Crystal; Space group; System; Theory; Remark; Result
α-quartz GeO2; -; V_O–V_O pair, lowest-energy configuration for each charge state; DD-r2SCAN; not checked against measurements; "relaxation volume (charge state -1, electron reservoir at the VBM) -8.5 Å³; relaxation volume for q = -1, EF at the CBM -16.1 Å³"
beta-Ga2O3; -; F_O–Li_Ga pair, lowest-energy configuration for each charge state; HSE06; not checked against measurements; relaxation volume of the defect with charge 0 1.6 Å³
A-type La2O3; -; F_O–V_La pair, lowest-energy configuration for each charge state; DD-r2SCAN; not checked against measurements; "relaxation volume (charge state -2, electron reservoir at the VBM) 7.1 Å³; relaxation volume for q = -2, EF at the CBM 6.1 Å³; linear strain dependence of the formation energy under in-plane biaxial tension on (001), defect charge -2, Fermi level pinned at the valence band edge -99 meV/%; strain sensitivity of the defect formation energy under [100] uniaxial tensile stress, signed minimum over orientations (q = -2, Fermi level at VBM) -23 meV/%; maximum strain derivative of the defect formation energy over orientations, uniaxial tension along [100], charge state -2, Fermi level at the VBM -10 meV/%"
alpha-Al2O3; -; K_i, minimum-energy geometry along the jump path; r2SCAN; "a rival form or path lies close; not checked against measurements"; "relaxation volume (charge state +1, electron reservoir at the VBM) 25.2 Å³; relaxation volume for q = +1, EF at the CBM 33.2 Å³"
C; Fd-3m; Be on C's site, in its lowest form at each charge; HSE06; -; "relaxation volume (charge state -2, electron reservoir at the VBM) 4.0 Å³; relaxation volume for q = -2, EF at the CBM 2.3 Å³; linear strain dependence of the formation energy under in-plane biaxial tension on (001), defect charge -2, Fermi level pinned at the valence band edge -208 meV/%; strain derivative of the defect formation energy under uniaxial tension along [110], charge state -2, Fermi level at the VBM -103 meV/%"
β-Si3N4; -; Cd_Si, lowest-energy configuration for each charge state; DD-r2SCAN; "the spin is unsure; not checked against measurements"; relaxation volume of the defect with charge 0 15.7 Å³
wurtzite GaN; #186; P_N–P_N pair, lowest-energy configuration for each charge state; HSE06; not checked against measurements; "relaxation volume of the defect with charge 0 28.7 Å³; rate of change of formation energy with (001) in-plane biaxial tensile strain at charge 0 -510 meV/%; lowest slope of formation energy vs. tensile strain among defect orientations, uniaxial stress along [100], charge 0 -177 meV/%; rate of change of the formation energy with uniaxial-stress tensile strain along [100], q = 0, highest value over orientations -165 meV/%"
alpha-quartz SiO2; #154; F_O–F_O pair, lowest-energy configuration for each charge state; DD-r2SCAN; "the pair may not be bound; not checked against measurements"; "relaxation volume (charge state +2, electron reservoir at the VBM) -14.0 Å³; relaxation volume for q = +2, EF at the CBM 27.3 Å³; linear strain dependence of the formation energy under in-plane biaxial tension on (001), defect charge +2, Fermi level pinned at the valence band edge 66 meV/%; strain sensitivity of the defect formation energy under [100] uniaxial tensile stress, signed minimum over orientations (q = +2, Fermi level at VBM) -14 meV/%; maximum strain derivative of the defect formation energy over orientations, uniaxial tension along [100], charge state +2, Fermi level at the VBM 75 meV/%"
Ir; #225; As_Ir; r2SCAN; -; "point-defect relaxation volume from a 216-site supercell calculation 1.4 Å³; minimum interatomic distance between the defect atom and Ir 2.73 angstrom; Bader charge on the As point-defect atom 0.36 e"
wurtzite AlN; #186; Zn_Al–H_i pair, lowest-energy configuration for each charge state; r2SCAN; "the pair may not be bound; not checked against measurements"; "relaxation volume (charge state -2, electron reservoir at the VBM) 8.2 Å³; relaxation volume for q = -2, EF at the CBM -5.3 Å³; linear strain dependence of the formation energy under in-plane biaxial tension on (001), defect charge -2, Fermi level pinned at the valence band edge -314 meV/%; strain sensitivity of the defect formation energy under [100] uniaxial tensile stress, signed minimum over orientations (q = -2, Fermi level at VBM) -114 meV/%; maximum strain derivative of the defect formation energy over orientations, uniaxial tension along [100], charge state -2, Fermi level at the VBM -111 meV/%"
ferroelectric orthorhombic HfO2; -; C_O–F_O pair, lowest-energy configuration for each charge state; r2SCAN; not checked against measurements; "relaxation volume (charge state -3, electron reservoir at the VBM) 12.8 Å³; relaxation volume for q = -3, EF at the CBM 7.5 Å³"
Al3Hf; #139; Al_Hf, tetragonal D0_22-ordered, space group I4/mmm (No. 139); r2SCAN; -; "point-defect relaxation volume from a 256-site supercell calculation -2.4 Å³; minimum interatomic distance between the defect atom and Al 2.76 angstrom; Bader charge on the Al point-defect atom 0.11 e"